DFT results

1. Cd-Ir-Sn compound CdIr2Sn2 [P-3m1], +3% biaxial strain in the (0001) plane: SCAN near-Fermi-level density of states (DOS, window half-width ≈ 0.2 eV) 0.454 states/eV per atom, E_strain 21.33 meV/atom, direction-averaged in-plane stress σip (positive for tension) 5.774 GPa
2. Nb-Ni-Cu compound NbNiCu2 [Pmmn]: optB86b-vdW near-Fermi-level density of states (DOS, window half-width ≈ 0.2 eV) 0.628 states/eV per atom
3. SnSi3CGe3 [P3m1]: HSE06 near-Fermi-level density of states (DOS, window half-width ≈ 0.2 eV) 0.017 states/eV per atom, Hill shear modulus 66.45 GPa, Young's modulus (Voigt–Reuss–Hill average) 161.0 GPa, C11 190.9 GPa, C12 49.98 GPa, C13 31.35 GPa
4. Ti-Rh-Pd-Cu compound TiRhPdCu [Pmmm]: PBEsol near-Fermi-level density of states (DOS, window half-width ≈ 0.2 eV) 0.244 states/eV per atom, ⟨vF⟩ 3.441 10⁵ m/s, Hill shear modulus 94.71 GPa, Young's modulus (Voigt–Reuss–Hill average) 246.9 GPa, Poisson's ratio from the Hill-averaged bulk and shear moduli 0.304, longitudinal sound velocity vl (polycrystalline) 5.830 km s⁻¹
5. Hf-Pd-Zn compound HfPdZn4 [P4/mmm]: HSE06 near-Fermi-level density of states (DOS, window half-width ≈ 0.2 eV) 0.393 states/eV per atom
6. WVSiGe3 [Amm2]: r2SCAN near-Fermi-level density of states (DOS, window half-width ≈ 0.2 eV) 0.340 states/eV per atom, unscreened plasma energy averaged over polarisation directions 3.808 eV, directionally averaged resistivity–mean free path product 16.83 10⁻¹⁶ Ω m²
7. molybdenum arsenide (MoAs) [P-6m2]: N12 near-Fermi-level density of states (DOS, window half-width ≈ 0.2 eV) 0.430 states/eV per atom, ⟨vF⟩ 5.705 10⁵ m/s
8. CdI2-type ZrTe2, +1.5% uniaxial strain along [1-100]: r2SCAN+rVV10 near-Fermi-level density of states (DOS, window half-width ≈ 0.2 eV) 0.210 states/eV per atom, ⟨vF⟩ 3.777 10⁵ m/s
9. Fe-Co-Ir compound Fe2CoIr6 [P-31m]: LDA near-Fermi-level density of states (DOS, window half-width ≈ 0.2 eV) 1.181 states/eV per atom, electron spin polarization in an energy window around EF -0.34 %, largest atomic spin magnetic moment 1.978 μB
10. Ru-Co-Al compound Ru2CoAl4 [R-3m], +1% uniaxial strain along [11-20]: HSE06 near-Fermi-level density of states (DOS, window half-width ≈ 0.2 eV) 0.283 states/eV per atom, E_strain 1.002 meV/atom, longitudinal stress in uniaxial tension (+) or compression (−) 2.227 GPa
11. Sn2Si3C4Ge [R3m], at 3 GPa: r2SCAN+SOC near-Fermi-level density of states (DOS, window half-width ≈ 0.2 eV) 0.097 states/eV per atom
12. Ti-Rh-Al compound Ti2RhAl3 [P3m1]: AM05 near-Fermi-level density of states (DOS, window half-width ≈ 0.2 eV) 0.595 states/eV per atom
13. yttrium platinum telluride (YPt5Te) [P4/mmm]: r2SCAN near-Fermi-level density of states (DOS, window half-width ≈ 0.2 eV) 0.423 states/eV per atom
14. W3Cu [Immm]: MS-PBEl near-Fermi-level density of states (DOS, window half-width ≈ 0.2 eV) 0.678 states/eV per atom, ⟨vF⟩ 3.924 10⁵ m/s
15. Mn-Co-Ga compound MnCo2Ga3 [P4/mmm], -3.6% biaxial strain in the (110) plane, other dimensions held: HLE17 near-Fermi-level density of states (DOS, window half-width ≈ 0.2 eV) 0.388 states/eV per atom, electron spin polarization in an energy window around EF -25.97 %, largest atomic spin magnetic moment 3.296 μB
16. Nb2ZrC3 [Immm]: LDA near-Fermi-level density of states (DOS, window half-width ≈ 0.2 eV) 0.328 states/eV per atom
17. Mg-Lu-Y compound MgLu3Y2 [P4/mmm], on the lattice of MgLa3Y2: PBEsol+SOC near-Fermi-level density of states (DOS, window half-width ≈ 0.2 eV) 1.554 states/eV per atom
18. GaSc2Au [Fm-3m]: PBEsol near-Fermi-level density of states (DOS, window half-width ≈ 0.2 eV) 0.878 states/eV per atom, unscreened plasma energy averaged over polarisation directions 4.128 eV, directionally averaged resistivity–mean free path product 13.89 10⁻¹⁶ Ω m²
19. Sr-Rh-Ni-Ga compound SrRhNiGa2 [I-4m2]: TM near-Fermi-level density of states (DOS, window half-width ≈ 0.2 eV) 0.408 states/eV per atom
20. Ti-Al compound Ti4Al3 [P6/mmm], +4.5% shear strain between [1-100] and [0001]: MS0 near-Fermi-level density of states (DOS, window half-width ≈ 0.2 eV) 0.535 states/eV per atom, E_strain 9.113 meV/atom, σ_shear 3.901 GPa
21. NbO [Pm-3m], -0.5% uniaxial strain along [111]: PBEsol near-Fermi-level density of states (DOS, window half-width ≈ 0.2 eV) 0.373 states/eV per atom, E_strain 0.281 meV/atom, longitudinal stress in uniaxial tension (+) or compression (−) -1.537 GPa
22. hafnium vanadium tin sulfide (HfVSnS6) [R3]: r2SCAN near-Fermi-level density of states (DOS, window half-width ≈ 0.2 eV) 0.375 states/eV per atom
23. SrPtSn [P4/nmm]: PBEsol near-Fermi-level density of states (DOS, window half-width ≈ 0.2 eV) 0.629 states/eV per atom, unscreened plasma energy averaged over polarisation directions 3.939 eV, bare in-plane plasma frequency ωp,ab 4.499 eV, unscreened plasma frequency along c 2.461 eV, directionally averaged resistivity–mean free path product 16.08 10⁻¹⁶ Ω m², ρλ figure of merit for basal-plane transport 12.40 10⁻¹⁶ Ω m²
24. Zr-Co compound Zr5Co [P4/mmm]: HSEsol near-Fermi-level density of states (DOS, window half-width ≈ 0.2 eV) 0.790 states/eV per atom